Crystal & Space group & Case & Method & Remark & Result \\
\hline
PdZnF$_4$ & I$\bar{4}$ & - & PBEsol+DMFT & doubtful: the run may have ended in a false, metastable or unconverged electronic or spin state & largest lasting moment of a d shell in the paramagnet 1.842 μB; largest instantaneous moment of a d shell 1.882 μB \\
RhPt$_3$ & Pm$\bar{3}$m & - & PBEsol+DMFT & - & largest lasting moment of a d shell in the paramagnet 0.263 μB; largest instantaneous moment of a d shell 1.303 μB; mass enhancement of the quasiparticles 1.107 \\
TiNi$_4$P$_2$ & P4$_2$/mnm & As dopant on a P site (As$_{\mathrm{P}}$), 1-in-8 replacement & PBEsol+DMFT & - & largest lasting moment of a d shell in the paramagnet 0.242 μB; largest instantaneous moment of a d shell 1.637 μB \\
(100)-oriented CaFeNiAs$_2$ surface & I$\bar{4}$m2 & film 4.0 angstroms in thickness & PBEsol+DMFT & not the ground state & largest lasting moment of a d shell in the paramagnet 2.284 μB; largest instantaneous moment of a d shell 2.549 μB \\
La3NiInS7 & P63 & - & PBEsol+DMFT & not the ground state & largest lasting moment of a d shell in the paramagnet 1.788 μB; largest instantaneous moment of a d shell 1.859 μB \\
HfTa$_4$Nb$_2$C$_7$ & C2/m & - & PBEsol+DMFT & - & largest lasting moment of a d shell in the paramagnet 0.067 μB; largest instantaneous moment of a d shell 1.658 μB \\
Zr3Pd4Sb2As2 & I-42m & - & PBEsol+DMFT & - & largest lasting moment of a d shell in the paramagnet 0.012 μB; largest instantaneous moment of a d shell 0.806 μB \\
(10$\bar{1}$0)-oriented Hf$_2$Fe$_3$Sn surface & P6$_3$/mmc & film 4.4 angstroms in thickness & PBEsol+DMFT & - & largest lasting moment of a d shell in the paramagnet 2.150 μB; largest instantaneous moment of a d shell 2.446 μB \\
CdCoC$_2$O$_6$ & R$\bar{3}$ & S dopant on an O site (S$_{\mathrm{O}}$), 1-in-24 replacement & PBEsol+DMFT & - & largest lasting moment of a d shell in the paramagnet 2.879 μB; largest instantaneous moment of a d shell 2.901 μB \\
FeNi$_5$P & P4/mmm & - & PBEsol+DMFT & - & largest lasting moment of a d shell in the paramagnet 2.713 μB; largest instantaneous moment of a d shell 2.877 μB \\
Fe2Pd6Ag & C2/m & - & PBEsol+DMFT & - & largest lasting moment of a d shell in the paramagnet 2.960 μB; largest instantaneous moment of a d shell 3.073 μB \\
Ti$_2$Au$_3$ & P4/nmm & - & PBEsol+DMFT & - & largest lasting moment of a d shell in the paramagnet 0.402 μB; largest instantaneous moment of a d shell 1.683 μB; mass enhancement of the quasiparticles 1.351 \\